DFT results

Within PET-OMat (a learned potential that was trained on PBE), at its own relaxed structure and not DFT's, IrSn2 (Fm-3m) is found to have an enthalpy of formation of -0.3 eV per atom.